At the DFT-PBEsol level, MgBi2S6 in C2/m shows a mean distance between the bismuth site and the 5 closest atoms of 2.828 Å.